First-principles data

PBEsol gives Nb5O12 in C2 (remark: doubtful: it includes the strain energy of another functional's geometry) a formation energy of -2.57 eV per atom.
GW (G0W0 from PBE) predicts that ordered Sn0.5Si0.5O2 in Cmmm (ε_[100] = -0.8%, uniaxial) has a computed band-gap energy of 4.22 eV.
SCAN gives As1 Ba1 Nb1 O6 in P312 a computed lowest direct bandgap of 2.464 eV.
PBEsol predicts that a two-dimensional structure of F12 Mn1 Sb2 (in-plane uniaxial ε = -0.75%, ⊥ shortest lattice translation) has a CBM depth below vacuum of 6.17 eV.